Simulation summary

* PbHg2Se2Te (Immm, no. 71): DFT (PBEsol) near-Fermi-level density of states (DOS, window half-width ≈ 0.2 eV) 0.331 states/eV per atom
* A15 Mo3Sn (Pm-3n): r2SCAN meta-GGA formation energy 0.06 eV atom⁻¹
* RbAmO2F2 (R-3m, no. 166), (11-20) in-plane biaxial strain of +2.25%: r2SCAN meta-GGA (remark: doubtful: the cells may be in different spin or electronic states, so their differences needn't come from the stated change) cell volume per atom 17.6 Å³/atom
* InMnRh2 (P4/mmm, no. 123): MVS magnetization M 1.19 μB per atom
* ZnWSe4 (P2/c, no. 13): HSE06 hybrid DFT computed band gap Eg 0.00 eV
* Ti2TaAlIr4Co8 (Fmm2, no. 42): DFT (PBEsol) near-Fermi-level density of states (DOS, window half-width ≈ 0.4 eV) 1.143 states/eV per atom, degree of spin polarisation around EF -14.62 %, largest on-site spin moment 0.596 μB
* TiNi2Al5 (P2/m): DFT (PBEsol) cell volume per atom 14.0 Å³/atom
* CaNiO2 (P4/mmm), at 12 GPa: SCAN magnetization M 0.03 μB per atom
* GeH3BCl5NSi (P21/m): DFT-LDA formation energy -0.90 eV atom⁻¹
* IrPt4 (Immm, no. 71): r2SCAN meta-GGA near-Fermi-level density of states (DOS, window half-width ≈ 0.2 eV) 1.416 states/eV per atom
* AgAl2S4 (P-42m), +1% biaxial strain in the (001) plane: HISS computed band gap Eg 0.00 eV
* VNi2Ge (P2_1/m, no. 11): SCAN (remark: doubtful: it includes the strain energy of another functional's geometry) formation energy -0.27 eV atom⁻¹